First-principles data

At the EAM (force field) level, the (010) CuAl₂ surface (space group Cmmm, No. 65) (17.4 Å film) shows a surface energy of 1.30 J/m2.

At the BLYP+D3(BJ) level, BiSbSeTe₂ (space group C2/m, No. 12) (remark: doubtful: the gap is so narrow that the bands may be inverted) shows a hole mass (harmonic mean over directions) of 0.113 m_e.

At the DFT (PBE) level, NbW₃S₄Se₄ (space group P3m1, No. 156) (remark: doubtful: it includes the strain energy of another functional's geometry) shows an energy of formation of -0.71 eV/atom.

As measured, SnO2 (P42/mnm) has an ionisation energy of 7.9 eV (valence band maximum relative to vacuum). According to r2SCAN meta-GGA, the (010) SnO₂ surface (space group Pbca, No. 61) (14.5 Å film) has an ionization energy of 8.49 eV.

At the SevenNet-0+D3(BJ) (machine-learned potential) level, the (110) ordered In₀.₅Al₀.₅N surface (space group I4̄2d, No. 122) (10.1 Å film) shows a surface energy of 2.02 J/m2.

At the PBE+D2 level, a neutral cadmium vacancy (V_Cd) (site 2 of 2) in ordered Cd₀.₄Zn₀.₆S₀.₈Se₀.₂ (space group Cm, No. 8) (30-atom cell) (remark: doubtful: the moment doesn't fit the electron count, so bands are partly filled on this k-mesh) shows a net spin moment of the cell of 0.633 μB and a largest spin moment on one atom of 0.095 μB.

At the MACE-MPA-0+D3(BJ) (machine-learned potential) level, Sb8S6Te5Se (space group Pm) shows a volume of 28.5 Å³/atom.

According to HSE06 hybrid DFT, a 2D slab of GaTe has an electron affinity of 3.51 eV.